DFT results

diamond cubic Si (Fd-3m, cubic), C–Au defect pair (CSi–AuSi), overall spin moment 0 μB when the defect charge is +1, 1 μB when it is 0
functional: HISS
remark: this method missed its lab check
donor level (0/+) above E$_{v}$: 0.35 eV
donor level (0/+) below E$_{c}$: 1.07 eV

ferroelectric orthorhombic HfO$_{2}$, Al at the Hf position (AlHf)
functional: r²SCAN with HSE06 band edges
remark: a further charge may be stable; this method missed its lab check
most positive stable charge state: 1 e
lower end of the stable charge-state range: -1 e

Pt in place of one Si atom in the top plane of the Ru/Si-terminated CsCl-type RuSi(110) surface
functional: RPBE on rescaled rev-vdW-DF2 geometries
remark: the same calculation in rev-vdW-DF2 missed its lab check on pure metals
formation energy of substitutional Pt on the Si site (referenced to the elemental solids): 1.27 eV
segregation energy ΔE$_{seg}$ referenced to a like site 4.2 Å beneath the surface (negative values favour this site): -1.23 eV

a-Si$_{3}$N$_{4}$ with 4.3 NH$_{2}$/nm² and 4.3 NH/nm², reaction N-H* + AlCl3 → N-AlCl2* + HCl, lateral cell area: 1.16 nm²
functional: ωB97M-V//r²SCAN+rVV10
remark: not checked against measurements; its edge-sharing tetrahedra may be unusually reactive; one patch of a glass that a learned potential made; the adsorbed by-product has given its proton to another atom; the slab has a lower form
reaction energy with the products still adsorbed, referenced to the separated reactants: -1.85 eV
product desorption energy: 0.81 eV

bcc Mo(110)/melt-quenched TiN/bcc Mo(110) junction with a TiN thickness of about 10 Å, 3 small samples computed, value for the lowest in energy, bottom layer written first and top layer last, close-packed atomic rows parallel
functional: r²SCAN
remark: a learned potential made the glass; the film has reacted with the leads
net Bader charge per unit area of the lower Mo: 3.9 e/nm²
net Bader charge per unit area of the TiN: -5.8 e/nm²
net Bader charge per unit area of the upper Mo: 1.9 e/nm²

amorphous In-Ga-Zn oxide (In:Ga:Zn = 2:1:1), In atom (bonded to 5 O at 2.05 to 2.17 Å), defect-free, quenched sample 2
functional: r²SCAN with semicore states
remark: such values missed their lab check, which had only other elements; a learned potential made the glass; the sign means little, as η is near 1
C_Q(¹¹⁵In): 189 MHz

clean (111) surface of platinum, one impact of a neutral 6.8 eV Xe atom, polar angle of incidence 30°, impact parameters of 0.97 Å and 1.60 Å with respect to two first-layer Pt atoms, surface temperature 0 K, depth counted downward from the top host atom
functional: r²SCAN molecular dynamics
remark: one trajectory, not a mean
potential energy change at 129.1 fs: 2.48 eV
potential energy change at 165.1 fs: 2.05 eV
potential energy change at 195.1 fs: 2.50 eV
potential energy change at 225.1 fs: 2.23 eV
potential energy change at 285.1 fs: 1.90 eV
potential energy change at 315.1 fs: 1.64 eV

isolated neutral Li–Ag atom pair, lowest electronic state found, head-on collision, vs. center-of-mass energy
functional: scalar-relativistic r²SCAN
remark: not checked against measurements
classical turning point at 1000 eV: 0.3255 angstrom
classical turning point at 3000 eV: 0.1928 angstrom

NH/NbSi$_{2}$(10-12) adlayer system with Si termination, simulation cell of 1.53 nm² in the surface plane
functional: rev-vdW-DF2
WF at 0.7 per nm²: 4.81 eV
mean Bader charge per adsorbate at 0.7 per nm²: -1.26 e

CH$_{2}$CCH dissociation into CH$_{2}$ and CHC on the Si-terminated (011) surface of IrSi (lattice axes b < a < c)
functional: RPBE//rev-vdW-DF2
intrinsic activation energy of the surface step, from the adsorbed reactant: 1.31 eV

reaction SiH$_{4}$* + Cl* → SiH$_{3}$* + HCl* on Si-terminated C54-TiSi$_{2}$(111)
functional: harmonic transition-state theory on rev-vdW-DF2
remark: this method missed its lab check on barriers
log10 of the reverse rate constant in s⁻¹ at 300 °C, per site at unit coverages: 9.5

amorphous indium zinc oxide with an atomic In:Zn ratio of 2:1, O atom (bonded to 4 In at 2.04 to 2.42 Å), defect-free, melt-quenched sample 2
functional: r²SCAN
remark: such values missed their lab check; a learned potential made the glass
¹⁷O QCC (C_Q): -2.02 MHz
electric-field-gradient (EFG) asymmetry η: 0.76

amorphous In-Ga-Zn oxide (In:Ga:Zn = 1:4:1), O atom (bonded to 2 Ga and 1 Zn; 2.93 Å from the defect) at an O vacancy holding two H (charge 0; as two H on metals; the missing O was bonded to 3 Ga; nearest metals Ga at 1.8 Å, Ga at 2.0 Å, Ga at 2.4 Å, Ga at 2.8 Å and Zn at 3.2 Å)
functional: LAK on r²SCAN geometries
remark: such values missed their lab check; a learned potential made the glass
¹⁷O QCC (C_Q): 4.06 MHz

NiAl (Pm-3m, cubic), Al vacancy at the (112) antiphase boundary, fault vector 1/2[11-1]
functional: RPBE on r²SCAN geometries
remark: not checked against measurements; may be too low, as whole planes slid
ΔE$_{seg}$ (site adjacent to the fault plane, nearest position, negative = segregation favored): -0.778 eV

atomic O adsorbed on diamond(111), with one H on each top C atom, θ = 1.14 nm⁻²
functional: rev-vdW-DF2//r²SCAN+rVV10
remark: not checked against measurements; the gap nearly closes, so it's sensitive to the cell and method; at best metastable, as a reacted form is lower in r2SCAN+rVV10
adsorbate binding energy E$_{b}$ (more negative = stronger binding): -0.64 eV
adsorption energy referenced to half a gas-phase O$_{2}$ molecule: 2.44 eV

aqueous equilibrium [Au(SO3)(H2O)]⁻ + SO3²⁻ ⇌ [Au(SO3)2]³⁻ + H2O, ligand, in any protonation state: sulfite
functional: ωB97M-V/SMD//B3LYP-D4 with 12 explicit outer waters
remark: this method missed its lab check; the method's mean absolute error on like measurements is 1.8 log units
lg K for complex formation at 25 °C: 7.3
standard reaction Gibbs energy at 25 °C: -41.8 kJ/mol